Calculated properties

MgAu5Sn (P4/mmm, tetragonal) by HSE06 -> mean density of states in a window of roughly ±0.2 eV centred on EF 0.317 states/eV per atom
Ir5CuAl4 (P4/mmm, tetragonal), biaxial ε∥ = -1.5%, (001) plane by WC -> mean density of states in a window of roughly ±0.2 eV centred on EF 0.277 states/eV per atom